DFT results

Ca2Pt4GaGe3 (P-4m2) / r2SCAN meta-GGA / mean Bader basin volume (Ca): 13.4 Å³ / mean Bader basin volume (Pt): 24.2 Å³ / mean Bader basin volume (Ga): 14.1 Å³ / mean Bader basin volume (Ge): 16.2 Å³